First-principles data

Compound; Functional; Remark; Result
MoSi2(001)/Ba2ZnBi2(010) contact; r2SCAN+rVV10 with HSE06 band edges; this method failed a lab check: a barrier's change between two metals on one substrate; "electron barrier height 0.17 eV; hole barrier height -0.14 eV"
VP4/InAlAs2(110) metal-semiconductor junction; r2SCAN with HSE06 band edges; this method failed its lab check; "electron barrier height 0.64 eV; hole barrier height 0.72 eV"
monolayer SnSe/Al(100) interface; r2SCAN+rVV10 with HSE06 band edges; this method failed a lab check: a barrier's change between two contacts, against spectra; "electron barrier height 0.706 eV; hole barrier height 0.839 eV"
Na2Te(110) on a cubic LaAlO3(110) substrate; r2SCAN+rVV10; -; "work of separation W_sep 0.90 J/m²; minimum interfacial distance 2.22 angstrom; interface dipole Δ -0.43 eV"